At the TASK level, V_Si near the SiO2/Si0.75Ge0.25(110) interface (Si0.75Ge0.25 pseudomorphic to Si) (in the Si0.75Ge0.25, 2.6 Å away from interface 2, site bonded to 2 germanium and 2 silicon atoms) (remark: one site in one model; the same calculation in HSE06 missed its lab check) shows a -1/-2 CTL relative to the Si0.75Ge0.25 VBM of 0.78 eV.